Calculated properties

crystal & symmetry & system & theory & remark & result \\
\hline
amorphous 1:4:1 indium-gallium-zinc oxide & - & O atom (bonded to 1 In and 2 Ga; 2.99 Å from the defect) at interstitial H (charge -1; as a hydroxyl; nearest metals Ga at 2.5 Å, Ga at 2.5 Å, Ga at 2.7 Å, Ga at 2.9 Å and Zn at 2.9 Å) & HSE06 on r²SCAN geometries & such values missed their lab check; a learned potential made the glass; metals trap two of the electrons, and in HSE06 such forms are almost never as stable as charge +1; includes a lasting rearrangement of the glass & quadrupole coupling C_Q of ¹⁷O 4.50 MHz \\
Si0.5Ge0.5(100), with OH on each dimer's Si and H on its Ge, on alternate sides of the row & - & Hf atom (bonded to 4 Cl, and to O of the surface) of intact adsorbed HfCl4, coverage 0.82 per nm² & r²SCAN+rVV10 & one random arrangement of the alloy & shortest bond length Hf-Cl 2.32 Å; longest bond length Hf-Cl 2.36 Å; bond length Hf-O (to the surface) 2.26 Å; height above the adsorbate-free surface's top heavy atom 1.8 Å \\
low-density a-InGaZnO$_4$ model with ρ = 5.24 g·cm⁻³ & - & O atom (bonded to 1 Ga and 3 Zn; 3.20 Å from the defect) at an O vacancy with one H 3.7 Å away (charge -1; as H on metal; the missing O was bonded to 1 In and 2 Zn; the metals nearest to the vacant site are In at 1.7 Å, Zn at 1.8 Å, Zn at 1.9 Å, Zn at 2.5 Å and Zn at 3.2 Å) & DFT (r2SCAN) & not checked against measurements; a learned potential made the glass; metals trap two of the electrons, and in HSE06 such forms are almost never as stable as charge +1; without the cell's charged background, about 0.2 eV higher per unit of positive charge; with the core hole its sign may differ & initial-state O 1s binding-energy shift (relative to its element's mean in the defect-free film) 0.07 eV; initial-state O 1s binding-energy shift (relative to the same atom without the defect) -0.17 eV \\
non-crystalline SiO$_2$ & - & one HF molecule, at one cell's bottleneck, in a ring of 9 Si and 9 O atoms, centred 2.34 Å from the nearest atom of the undisturbed glass, closest contact H to O 1.68 Å, at the transition state & r²SCAN+rVV10 & a learned potential made the glass & harmonic wavenumber of the guest with the glass held still (highest mode) 3640 cm-1; harmonic wavenumber of the guest with the glass held still (2nd highest mode) 770 cm-1; harmonic wavenumber of the guest with the glass held still (3rd highest mode) 550 cm-1; harmonic wavenumber of the guest with the glass held still (4th highest mode) 230 cm-1; harmonic wavenumber of the guest with the glass held still (5th highest mode) 130 cm-1 \\
antipolar Pbca phase of HfO$_2$ with 6.25% cation-site Sc and 3.12% anion-site H substitution & - & relaxed lattice parameters and positions (zero stress), one Hf$_{30}$Sc$_2$O$_{62}$H$_2$ SQS, no configurational averaging & DFT-PBEsol & not checked against measurements & energy relative to the polar Pca21 phase -14.8 meV per formula unit \\
amorphous In-Ga oxide (In:Ga = 1:5) & - & O atom (bonded to 3 Ga; 2.87 Å from the defect) at interstitial H (charge -1; as H on metal; nearest metals Ga at 1.6 Å, Ga at 2.3 Å, Ga at 2.4 Å, Ga at 2.8 Å and Ga at 3.0 Å) & DFT (r2SCAN) & such values missed their lab check; a learned potential made the glass; usually not the lowest form at this charge & quadrupole coupling C_Q of ¹⁷O 5.15 MHz; field-gradient asymmetry η 0.46 \\
zirconium silicate & I4$_1$/amd & interstitial Pd atom & r²SCAN with HSE06 band edges & a further charge may be stable; a lower state may be missing; a charge may not be stable; the carriers may be the host's own & lowest stable charge -3 e \\
rhombohedral lanthanum aluminate & R$\bar{3}$c & defect pair of a substitutional N impurity at the O site and a substitutional Si impurity at the Al site, charge +1, C1 symmetry, atom: the defect's Si, with 5 O and 1 N as neighbours & DFT (r2SCAN) & - & single-atom (Einstein) wavenumber (stiffest axis, with all other atoms held) 529 cm-1; single-atom (Einstein) wavenumber (middle axis, with all other atoms held) 469 cm-1; single-atom (Einstein) wavenumber (softest axis, with all other atoms held) 441 cm-1 \\
Pt/Cu(110) (single adatom, 3% biaxial compression) & - & - & transition-state theory on r²SCAN+rVV10 & not checked against measurements; the adatom is metastable, as it's lower once it enters or rearranges the surface & rate per path of hopping in the second easiest direction (25 °C) 6.1e-23 s⁻¹; rate per path of hopping in the second easiest direction (100 °C) 5.5e-16 s⁻¹; rate per path of hopping in the second easiest direction (250 °C) 4.7e-08 s⁻¹; rate per path of hopping in the second easiest direction (400 °C) 0.0012 s⁻¹ \\
diamond cubic Si & Fd-3m & Al on Si's site next to Te on Si's site, charge 0, spin 1/2, about C3v symmetry, nucleus: Si with 4 Si at 2.36 Å, 4.26 Å from the atom with the most spin, mean of 3 alike & PBEsol on HSE06 geometries & the cell is far too small for this state; rough, as it's sensitive to the k-mesh; the isotropic part lacks core polarization & isotropic ²⁹Si hyperfine coupling a -12.8 MHz; axial ²⁹Si hyperfine coupling b (A∥ = a + 2b) 0.06 MHz \\
amorphous ternary oxide containing indium and zinc in a mole ratio of 1 to 3 & - & O atom (bonded to 3 In and 1 Zn; 3.01 Å from the defect) at an O vacancy (charge +2; the missing O was bonded to 2 In and 2 Zn; nearest metals Zn at 2.3 Å, Zn at 2.4 Å, In at 2.5 Å, In at 2.6 Å and Zn at 2.9 Å) & DFT (r2SCAN) & such values missed their lab check; a learned potential made the glass & quadrupole coupling C_Q of ¹⁷O 2.46 MHz; field-gradient asymmetry η 0.30 \\
H$_2$O$_2$/F⁻ oxidation of the Ge-H bond in the SiGe cluster model GeH$_2$(SiH$_3$)-H, in water & - & one-step oxidation by 1 molar preassociated etchant with 3 added explicit waters & ωB97M-V/C-PCM//B3LYP-D4 & this method missed its lab check; the change with temperature is unreliable; B3LYP-D4 and ωB97M-V disagree, so the saddle may be misplaced; probably too high, as this functional overestimates saddles with a long O-O bond; ωB97M-V's barriers for Ge and SiGe are far above those from measured etch rates & log10 of the Eyring rate per bond in s⁻¹ (80 °C, 1 mol/L of preassociated etchant) -13.6 \\
monoclinic HfO$_2$ ($\bar{1}$11) surface after fluorination (18.3 × 10¹⁴ F atoms/cm²) & - & O atom (bonded to H and C; donating an H bond to F) of intact adsorbed CF3COOH, surface coverage 0.76 nm⁻² & r²SCAN ΔSCF on r²SCAN+rVV10 geometries & its lab check passed, but had no case like this; the surface is metastable, as it has a lower form; a bond of the surface opens & core-level O 1s binding energy (from the vacuum level of the adsorbate-free surface, calibrated to one measured line) 541.04 eV; core-level O 1s binding-energy shift (relative to the substrate's own line) 3.21 eV; initial-state part of the O 1s shift (relative to the substrate's own line) 1.50 eV; final-state (screening) part of the O 1s shift (relative to the substrate's own line) 1.71 eV \\
amorphous Si$_3$N$_4$ with 4.3 NH$_2$/nm² and 4.3 NH/nm² & - & band of the scissor of NH2 bonded to Si (4 modes per cell) at the reacting site before the step N-H* + SiMe3(NMe2) → N-SiMe3* + HNMe2, supercell cross-section 1.2 nm² & DFT-PBEsol & not checked against measurements; one small patch, and a learned potential made the glass; rough, from few k-points & infrared intensity (per cell, summed over both in-plane directions) 93 km/mol \\
gaseous chlorodimethylgallium (GaMe2Cl) & - & Cl atom (bonded to Ga), one molecule in free space & all-electron r²SCAN ΔSCF on r²SCAN+rVV10 geometries & its lab check passed, but lacked some of these elements & core-level Cl 2p3/2 binding-energy shift (relative to Cl bonded to H in gaseous HCl) -2.53 eV \\
gaseous CuCl(NH2) & - & name: amidochlorocopper & binary-encounter-Bethe (BEB) theory on G0W0 levels//ωB97X-D3(BJ) & not checked against measurements & total electron-impact ionization cross section at 100 eV 9.25 Å²; total electron-impact ionization cross section at 200 eV 8.16 Å²; total electron-impact ionization cross section at 500 eV 5.37 Å²; total electron-impact ionization cross section at 1000 eV 3.45 Å² \\
MgZnSe2 & P-4m2 & Sn on Mg's site, an ordered alloy, in the growth that favours it most, with chemical potentials relative to the elements of 0 eV for Sn and -1.99 eV for Mg & r²SCAN+rVV10 with HSE06 band edges & not checked against measurements & formation energy with Fermi level at valence band top (charge +2) -1.79 eV; formation energy with Fermi level at valence band top (charge +1) -0.42 eV; formation energy with Fermi level at valence band top (charge 0) 1.36 eV; formation energy with Fermi level in mid gap 1.05 eV \\
amorphous ternary oxide containing indium and gallium in a mole ratio of 2 to 1 & - & 48 In atoms, non-defective cell, melt-quench realization 8 & DFT (r2SCAN) & such values missed their lab check, which had only other elements; a learned potential made the glass & mean size of the quadrupole coupling C_Q of ¹¹⁵In (over all) 217 MHz; mean size of the quadrupole coupling C_Q of ¹¹⁵In (over the 14 bonded to 5 O) 221 MHz; mean size of the quadrupole coupling C_Q of ¹¹⁵In (over the 30 bonded to 6 O) 215 MHz; mean size of the quadrupole coupling C_Q of ¹¹⁵In (over the 4 bonded to 7 O) 218 MHz \\
gas-phase addition Mo((CH3)3CN)2Cl2 + SiH4 → Mo((CH3)3CNH)((CH3)3CN)(SiH3)Cl2 & - & - & PBE0-D3(BJ)//ωB97X-D3(BJ) & not checked against measurements & activation enthalpy at 298 K (from separated reactants, singlet path) 106.3 kJ/mol \\
the aqueous cleavage of the Ga-N bond of Ga(NH2)2(NH3)-NHGa(NH2)2(NH3) (a cluster model of GaN) by H2O2 (keeping its O-O bond) & - & 3 further explicit waters, etchant at 1 mol/L, a path on which the metal first binds the new group & B3LYP-D4/C-PCM & this method missed its lab check; the metal has fewer neighbors than in many solids, so may react far more easily than its film; the metal may hold too few waters; ωB97M-V's barriers on metals are below measured ones; forms with a further bridge, which can be much lower, were left out & Gibbs energy rise at 25 °C (between the two points that set ωB97M-V's barrier) 35.1 kJ/mol \\
pristine GaAs (110) facet & - & surface As atom (bonded to 3 Ga, and to Ga of the adsorbate; 0.1 Å below the adsorbate-free surface's top heavy atom) beside intact adsorbed GaMe3, surface coverage 0.74 nm⁻² & r²SCAN ΔSCF on r²SCAN+rVV10 geometries & its lab check passed, but had no case like this; at best metastable, as a reacted form is lower & core-level As 3d5/2 binding-energy shift (relative to the substrate's own line) 0.01 eV; initial-state part of the As 3d5/2 shift (relative to the substrate's own line) -0.11 eV; final-state (screening) part of the As 3d5/2 shift (relative to the substrate's own line) 0.12 eV \\
cleavage of the Si–Si bond in the Si cluster model Si(SiH$_3$)F$_2$-SiH$_3$ by aqueous HF$_2$⁻ & - & 1 additional explicit water molecule(s), etchant 1 mol/L, associative pathway & LC-ωPBE-D3(BJ)/SMD//B3LYP-D4 & this method missed its lab check; with so few waters the separated reactants lie too high, so the etchant seems too reactive & Gibbs energy of the reactant complex relative to the separated reactants (25 °C) 31.3 kJ/mol; Gibbs energy of the first intermediate relative to the separated reactants (adduct, 25 °C) 3.7 kJ/mol; Gibbs energy of the second transition state relative to the separated reactants (Si-Si breaks, 25 °C) 77.7 kJ/mol; Gibbs energy of the second intermediate relative to the separated reactants (with the bond broken and a new group on the center, 25 °C) 73.4 kJ/mol; Gibbs energy of the product complex relative to the separated reactants (25 °C) -127.5 kJ/mol \\
P-4m2 InAlP$_2$ doped with 1.4×10²¹ cm⁻³ Be (12.5% of the Al sites) & - & neutral dopants arranged periodically in an ordered alloy, fixed undoped r2SCAN cell, without spin-orbit interaction & TASK on r²SCAN geometries & not checked against measurements & Fermi level below the valence band edge (undoped host with as many holes in jellium) 0.303 eV \\
the reaction Rh(CH2CHCHCH2)(Cp)* → Rh(CH2CHCHCH2)* + (Cp)* on Rh(211) precovered with 7.9 NH per nm² & - & 1.78 nm² cell & harmonic transition-state theory on optB88-vdW//rev-vdW-DF2 & the same calculation in rev-vdW-DF2 missed its lab check on clean surfaces' barriers; may be too fast, as any rise to the separated fragments isn't counted & log10 of the forward rate constant in s⁻¹ (200 °C) 7.6; log10 of the forward rate constant in s⁻¹ (300 °C) 8.3; log10 of the forward rate constant in s⁻¹ (400 °C) 8.9; log10 of the reaction probability per collision from the gas (300 °C, if the layer doesn't block it) -0.1 \\